{"formula": "Ge3SiC4", "sg": "P-6m2", "case": "-1% uniaxial strain along [11-20]", "xc": "r2SCAN+rVV10", "average volume per atom [A^3/atom]": 15.0}